Simulation summary

orthorhombic Lu2S2BrI [No. 25] by r²SCAN+D3(BJ) => volume per atom 30.0 Å3/atom
Ga4N3P [P-43m] by PET-OMAD-S (machine-learned potential) => volume per atom 13.3 Å3/atom
InB3N4 [Cm] by DFT-HSE06 => volume per atom 8.6 Å3/atom
NaLiCd3O4 [Cm] by DFT-HSE06 => volume per atom 14.2 Å3/atom
MgCuAl [Imma], at 5 GPa by EAM (force field) => volume per atom 15.9 Å3/atom
tetragonal LaTiSiGe2 [No. 119] by DFT-PBEsol => volume per atom 19.3 Å3/atom
hexagonal MgSn5 [No. 189] by DFT-r2SCAN => volume per atom 25.9 Å3/atom
GaAl2BN4 [I-4], at 2 GPa by MS1 => volume per atom 9.3 Å3/atom